DFT results

We ran DFT (LDA) on a two-dimensional crystal of InSnTe and found that its electron affinity is 4.8 eV. When the (110) surface plane of Ti2Nb2CN3 (space group P4/mmm) (thickness t = 10.8 Å) is calculated with DFT (r2SCAN), the surface energy is 1.4 J/m².